Computed values

Q: What does PBEsol give for tetragonal Ta2Nb2C3 (I4/mmm)?
A: The E_form is -0.6 eV atom⁻¹.

Task: estimate the PBEsol result for trigonal MgZn2O3 (P3m1) (P3m1 ordering, 17% unlike pairs) (remark: doubtful: it includes the strain energy of another functional's geometry).
Answer: E_form -1.8 eV atom⁻¹